Simulation summary

[DFT-r2SCAN] Zr₂MoHf₃C₂N₄ (Amm2, no. 38): mean distance from Mo to its 6 nearest neighbours = 2.291 Å